{"compound": "ZrMoP2", "space_group": "Imm2", "system": "+1% uniaxial strain along [001]", "method": "PET-OMAD-S (machine-learned potential)", "atomic volume [Å^3/atom]": 16}
{"compound": "ordered Hg0.5Zn0.5S", "space_group": "P3m1", "system": "+0.8% biaxial strain in the (0001) plane", "method": "LDA", "total energy per atom referenced to zero strain [meV per atom]": 0.825, "average in-plane stress (tensile positive) [GPa]": 0.866}